First-principles data

DFT-PBE predicts that Bi_Pb in rhombohedral PbCdTe2 (R-3m, rhombohedral) (substitution level 1/7) (remark: doubtful) has a substitution energy E_sub of 0.4 eV.

rev-vdW-DF2 predicts that Se_Br in a sheet of ordered YCI0.5Br0.5 (substitution level 1/4) (remark: doubtful: it includes the strain energy of another functional's geometry) has a substitution energy E_sub of 1.1 eV.

DFT-PBEsol predicts that Ag substituting for Ni in CoNiSi4 (P4/mmm) (1 in 4) (remark: doubtful: it includes the strain energy of another functional's geometry) has a substitution energy E_sub of 3.4 eV.

r2SCAN+D3(BJ) predicts that La_Ba in tetragonal Ba2CaMoO6 (I4/m, tetragonal) (substitution level 1/6) (remark: doubtful: it includes the strain energy of another functional's geometry) has a substitution energy E_sub of -0.6 eV.

r2SCAN+D3(BJ)-ATM predicts that Ge_As in trigonal Al3P2As (P3m1, trigonal) (substitution level 1/4) (remark: doubtful: it includes the strain energy of another functional's geometry) has a substitution energy E_sub of 2.1 eV.

revPBE+D3(BJ) gives Te_Se (next to 3 In) in rhombohedral ordered In0.75Ga0.25Se0.5S0.5 (R3m, rhombohedral) (substitution level 1/8) (remark: doubtful: it includes the strain energy of another functional's geometry) a substitution energy E_sub of 0.7 eV.

PET-OMAD-S (machine-learned potential) predicts that Ge_Si (site 1 of 3) in tetragonal ordered Hf0.5Zr0.5CuSi2 (P4mm, tetragonal) (substitution level 1/16) has a substitution energy E_sub of 0.2 eV.

PBE+D3(BJ) gives Zn_Al (next to 2 P and 2 Sb) in monoclinic Al3PSb2 (Cm, monoclinic) (substitution level 1/15) (remark: doubtful: it includes the strain energy of another functional's geometry) a substitution energy E_sub of 0.8 eV.

optB88-vdW gives Sb_Sn in kesterite CZTSe (I-4, tetragonal) (substitution level 1/4) (remark: doubtful: it includes the strain energy of another functional's geometry) a substitution energy E_sub of 1.0 eV.

DFT-PBEsol predicts that Y_Th in zircon-type thorium silicate (substitution level 1/8) has a substitution energy E_sub of 3.4 eV.

DFT-PBEsol gives W_Mo in gamma-molybdenum monocarbide (P-6m2, hexagonal) (substitution level 1/18) a substitution energy E_sub of 0.0 eV.

PET-OMat-S (machine-learned potential) predicts that Al_Cu in tetragonal CuCr2Se4 (I41/amd, tetragonal) (substitution level 1/4) has a substitution energy E_sub of -1.4 eV.